crystal & space group & method & min. optical phonon freq. at Γ (imag. as negative) [cm-1] \\
\hline
SrNiCu2Ga4 & R-3m & SevenNet-0 (machine-learned potential) & 35.04 \\